{"formula": "SiO2(101) (α-cristobalite, 4.9 single silanols/nm²)", "case": "band of the C-C stretch of CH3 bonded to C (mixed with the antisymmetric N-C stretch of CH2 bonded to C and N; the highest in wavenumber of 3 such; one mode per cell) at the reacting site after the step O-H* + SiMe3(NEt2) → O-SiMe2(NEt2)* + CH4, lateral cell size 1.6 nm²", "xc": "r²SCAN+rVV10", "remark": "such values missed their lab check in r2SCAN+rVV10; the product may have lower forms", "harmonic frequency [cm^-1]": 1075}